First-principles data

formula & symmetry & functional & mean phonon frequency ⟨ω⟩ for Nb atoms [cm^-1] & mean phonon frequency ⟨ω⟩ for Mn atoms [cm^-1] & mean phonon frequency ⟨ω⟩ for P atoms [cm^-1] \\
\hline
MnNbP & Pnma & DFT-r2SCAN & 176 & 232 & 339 \\